First-principles data

Q: What does GGA-PBEsol give for a (001) slab of TiMoSi [Pnma, orthorhombic] (4.0 Å film)?
A: The surface energy is 2.6 J/m².

Q: What does HSE give for a (100) slab of Cs₂NiH₄ [I4/mmm, tetragonal] (15.2 Å film)?
A: The electron affinity is 1.5 eV.

Task: estimate the MACE-MPA-0 (machine-learned potential) result for neutral V_Si in FeAlSi [I4mm, tetragonal] (27-atom cell, from the pure elements).
Answer: formation energy 0.4 eV

Task: estimate the HISS result for W₉Sn₂Pt₁₆ [C2, monoclinic] (far pair).
Answer: density of states within about 0.4 eV of the Fermi level 0.446 states/eV per atom

Q: What does HISS give for a (100) slab of TaMoO₄ [Cmmm, orthorhombic] (10.4 Å film)?
A: The work function is 4.3 eV.

Task: estimate the GGA-PBEsol result for neutral V_Zr in ZrRhAs [P31m, trigonal] (27-atom cell, from the pure elements).
Answer: formation energy 2.9 eV

Task: estimate the HISS result for a (010) slab of Ca₆S₅ [C2/m, monoclinic] (17.9 Å film) (remark: doubtful: it includes the strain energy of another functional's geometry).
Answer: surface energy 1.0 J/m²

Q: What does DSH give for F_O (site 1 of 5) in CoC₁₄N₂H₁₈O₅ [Pm, monoclinic] (1 in 5) (remark: doubtful)?
A: The computed widest gap near the Fermi level is 3.323 eV.

Task: estimate the r²SCAN result for In5GaSb6 [Pmm2].
Answer: lattice constant a 4.587 Å, lattice constant b 13.77 Å and lattice constant c 6.479 Å

Q: What does PET-OMat-S (machine-learned potential) give for Hf4Te3Se [C2]?
A: The shear modulus (Hill average) is 56.98 GPa, the Young's modulus (Hill average) is 146.5 GPa, the highest zone-centre vibration of the computed cell is 205.3 cm⁻¹, the energy of mixing from HfSe and HfTe in the I41md structure is 31.88 meV/atom, the Poisson's ratio (Hill average) is 0.285 and the longitudinal speed of sound in a polycrystal is 4.195 km/s.

Task: estimate the rev-vdW-DF2 result for neutral V_Te (4-fold site) in Sc₄AsTe₄ [C2/m, monoclinic] (27-atom cell).
Answer: density of states within about 0.4 eV of the Fermi level 0.504 states/eV per atom

Q: What does HSE give for Sr_La in LaIn₂Sn [P4/mmm, tetragonal] (1 in 8)?
A: The density of states within about 0.4 eV of the Fermi level is 0.426 states/eV per atom.

Task: estimate the sX-LDA result for Ba_K in Rb₂KNbO₄ [I4̄2m, tetragonal] (1 in 4).
Answer: computed widest gap near the Fermi level 3.928 eV and computed gap between filled and empty levels 0.000 eV

Q: What does r²SCAN+rVV10 give for a 2D sheet of Cu₂SnCl₆ [R3, rhombohedral] (1 layer)?
A: The electron affinity is 4.8 eV.

Task: estimate the MS0 result for Al_Zn (4-fold site) in Sr₃Cu₃Zn₈ [Immm, orthorhombic] (12.5% Al).
Answer: density of states within about 0.4 eV of the Fermi level 0.402 states/eV per atom

Task: estimate the GGA-PBEsol result for the (001) surface of Mn3P [Cmcm] (6.9 Å film) (remark: not the ground state; doubtful).
Answer: magnetic moment 1.1 μB per atom

Q: What does GGA-PBEsol give for a (110) slab of HfV₂P [Cmcm, orthorhombic] (12.6 Å film)?
A: The density of states within about 0.2 eV of the Fermi level is 0.744 states/eV per atom.

Task: estimate the GGA-PBEsol result for RuP [C2/m].
Answer: elastic Debye temperature 327.6 K

Q: What does SG4 give for the (110) surface of SrAuAg [Pnma] (4.0 Å film) (remark: doubtful: it includes the strain energy of another functional's geometry)?
A: The surface energy is 0.8 J/m².

Q: What does HSE give for Cl_C (site 1 of 4) in ordered Ta₀.₈₇₅Nb₀.₁₂₅C [R3̄m, rhombohedral] (4.17% Cl)?
A: The density of states within about 0.4 eV of the Fermi level is 0.261 states/eV per atom.

Q: What does GGA-PBEsol give for neutral V_C in CdNiC₂O₆ [R3̄, rhombohedral] (40-atom cell)?
A: The net spin moment of the cell is 7.917 μB and the largest spin moment on one atom is 1.612 μB.

Task: estimate the GGA-PBEsol result for In_W in tungsten trioxide [P4̄2₁m, tetragonal] (1 in 8) (remark: doubtful: the cell isn't fully relaxed).
Answer: net spin moment of the cell 2.991 μB and largest spin moment on one atom 0.710 μB

Q: What does r²SCAN give for the (100) surface of BaGeO3 [P212121] (6.8 Å film)?
A: The surface energy is 0.7 J/m².

Task: estimate the rVV10 result for a 2D sheet of boron monoselenide [R3m, rhombohedral] (2 layers).
Answer: electron effective mass 0.33 electron masses